DFT results

Sc2AuAl (P4/mmm)
functional: DFT-r2SCAN
volume per atom: 19.3 Å³/atom

Na4(BrO3)(ClO3)3 (R3)
functional: DFT-r2SCAN
volume per atom: 14.2 Å³/atom

PtCuSb4 (P2_1/c)
functional: DFT-r2SCAN
volume per atom: 22.8 Å³/atom

TbNiGa2 (Cmcm)
functional: DFT-r2SCAN
volume per atom: 17.2 Å³/atom